First-principles data

Task: estimate the WC result for cubic Au3La intermetallic (space group Fm-3m, no. 225).
Answer: formation energy from the elements -0.6 eV atom⁻¹

Q: What does SevenNet-l3i5 (machine-learned potential) give for rhombohedral cadmium zinc selenide CdZnSe2 (space group R3m, no. 160)?
A: The average volume per atom is 27 Å³/atom.